First-principles data

LDA gives Hf₀.₅Zr₀.₅O₂ in the polar orthorhombic Pca2_1 structure with Y replacing 3.12% and Sc replacing 3.12% of the cations, charge-balanced by vacancies on 1.56% of the O sites (zero stress, one Hf₁₅Zr₁₅YScO₆₃ special quasirandom structure (SQS)) a mean static relative permittivity at constant strain of 22.6, a long-axis (a) static dielectric constant, strain-clamped of 19.8, a constant-strain static dielectric constant, b-axis component of 24.2 and a clamped static relative permittivity along the polar axis c of 23.7.

r2SCAN on HSE06 geometries predicts that a nitrogen atom occupying an oxygen lattice site in hafnon (HfSiO₄) (+2 charge state, S = 1/2, symmetry close to C1) (remark: a lower, rearranged state exists) has a net unpaired spin on all hafnium atoms combined of -0.01 electrons, a net unpaired spin on all nitrogen atoms combined of 0.78 electrons, a net unpaired spin on all oxygen atoms combined of 0.22 electrons and a net unpaired spin on all silicon atoms combined of 0.01 electrons.

optB88-vdW//rev-vdW-DF2 predicts that the reaction TiCpN* + H* → TiN* + CpH* on N/Ti-terminated TiN(100) (remark: this method puts whole depositions too far uphill) has a reaction energy with each species adsorbed separately of 1.77 eV.

a collision-limit estimate on CCSD(T)//PBE0-D3(BJ) predicts that the gas-phase reaction ReCp(CO)2(PF3) → ReCp(CO)(PF3) + CO (remark: not checked against measurements) has an upper bound on log10(k∞/s⁻¹) at 200 °C of -13.2, an upper bound on log10(k∞/s⁻¹) at 300 °C of -7.8 and an upper bound on log10(k∞/s⁻¹) at 400 °C of -4.0.

optB88-vdW//r2SCAN+rVV10 gives the reaction Ru(tmm)(CO)3 → Ru(tmm)(CO)2* + CO* (Ru(tmm)(CO)3 = tricarbonyl(trimethylenemethane)ruthenium) at a full inhibitor layer of butanethiol (bound by BuSH → C4H9S* + ½ H2; 5.4 per nm²) on clean (111) facet of Pt (supercell area of 1.67 nm²) (remark: not checked against measurements; from a constrained structure, not a true saddle) a saddle-point energy relative to the isolated reactants of 2.93 eV, an E_a from the adsorbed state of 3.48 eV and a transition-state destabilization by the inhibitor (positive if raised), inhibited minus uninhibited surface at their respective best sites of 5.96 eV.

r2SCAN+rVV10 gives the reaction InCp → C5H4In* + H* (by C-H scission; InCp = (cyclopentadienyl)indium) on clean (110) facet of Mo (supercell area of 1.12 nm²) (remark: not checked against measurements) a reaction energy to the adsorbed products, relative to the separated reactants of -3.44 eV.

optB88-vdW//rev-vdW-DF2 predicts that the reaction SiH3CH3* → SiH2CH3* + H* on Si-terminated TiSi(210) (axes b < c < a) (remark: not checked against measurements) has a reaction energy with each species adsorbed separately of -0.10 eV.

r2SCAN predicts that NbLiO₃ (R3c) (LiNbO₃-type, uniaxial strain perpendicular to (112̄0), lateral lattice parameters fixed) (remark: not checked against measurements) has an ideal strength under uniaxial strain (first maximum of the true stress) of 10.2 GPa, an engineering tensile strain at peak stress of 7.5 % and a theoretical strength as a fraction of the constrained modulus of 0.049.